Calculated properties

With r²SCAN+rVV10, we obtain for Ti13Se12S14 (P-3m1) a ΔEf of -1.38 eV atom⁻¹.

Calculations on Pd2SbTe2 (P63/mmc) with r²SCAN+rVV10 yield a ΔEf of -0.39 eV atom⁻¹.

Calculations on the (10-1) face of monoclinic Y4SiTe3 (P2/c, No. 13) with r2SCAN yield a r²SCAN adsorption energy E_ads of molecularly adsorbed NH3 of -1.05 eV.

Calculations on orthorhombic BiHf8Zr7O32 (Cmm2, No. 35) with r2SCAN yield an average volume per atom of 11.4 Å³/atom.

Experiment gives MgF2 (rutile, P42/mnm) a shear modulus of 54.31 GPa (single crystal, 298 K, Hill average from single-crystal constants, ultrasonic pulse). Experiment gives MgF2 (tetragonal, P42/mnm) a Young's modulus of 138.5 GPa. With r²SCAN+rVV10, we obtain for MgF2 (I41/amd) a shear modulus G of 34 GPa and a modulus of elasticity in tension of 90 GPa.

Calculations on the (312) face of triclinic Li2Mg2Hg3Al2S9 (P1, No. 1) with r²SCAN+rVV10 yield a surface energy of 0.63 J/m2.

With r²SCAN+rVV10, we obtain for orthorhombic LiNiCuZnSb2 (I2_12_12_1, No. 24) a bulk elastic modulus of 88 GPa.

Calculations on Cs8Hf2Zr2Ti11GeO35Te (P1) with G0W0@r²SCAN (with r²SCAN's spin-orbit coupling added) yield a theoretical lowest direct energy gap at the G0W0 level including spin–orbit interaction of 5.07 eV and a theoretical G0W0+SOC direct–fundamental gap difference of 0.01 eV.

With r2SCAN, we obtain for tetragonal CsMgSb (P4/nmm, No. 129) an average volume per atom of 36.7 Å³/atom.

With HSE06, we obtain for cubic Pd7Se (Fm-3m, No. 225) a largest atomic magnetic moment of 0.40 μ_B and a Js of 0.24 T.

With an optimally tuned hybrid (PBE-based), we obtain for RbAlTiO4 (P21/m) a SR exact-exchange weight from optimal tuning of 26.3 % and a spread of the Wannier function used for tuning of 1.26 Å².

Calculations on interstitial H in MoSi2-type FeAl2 (I4/mmm) with r2SCAN yield an interstitial hydrogen binding energy of -0.71 eV, a V(host + one H atom) − V(host) of 3.3 Å³ and a change in the cell's net magnetic moment due to a single hydrogen interstitial of 1 μ_B.

With r2SCAN, we obtain for the (103) face of triclinic Nd5NSe4 (P-1, No. 2) (remark: on (103), with the saddle 0.24 eV below the gas) a ΔE‡_diss from NH3(g) (r²SCAN) of 0.00 eV.

Calculations on orthorhombic Mn7Si2B6 (Cmmm, No. 65) with r2SCAN yield an average volume per atom of 8.9 Å³/atom.

With r2SCAN, we obtain for monoclinic CuMnS2 (C2/m, No. 12) a theoretical density of 4.86 g/cm^3, a decomposition energy ΔEd (compound minus competing phases) of 76 meV atom⁻¹, an E_coh per atom of 3.89 eV atom⁻¹ and a DOS(EF) of 0.24 per eV per atom.

Calculations on the (10-1) surface of N-wollastonite (YSiO2N) (C2/c) with r2SCAN yield an ionisation energy of 6.35 eV.